DFT results

* Fm-3m Pd(100) on Fm-3m MgO(100): r2SCAN+rVV10 (remark: this method failed a lab check: work of separation) interfacial work of separation 1.09 J/m2
* germanium(111) on trigonal praseodymium(III) oxide (0001): r2SCAN+rVV10 interfacial work of separation 0.636 J/m2, shortest distance across the interface 3.26 Å, interface dipole Δ 0.232 eV